DFT results

[PBE+U] Mn3WBa4O12 (space group Im-3m): atomic volume = 13.3 Å3/atom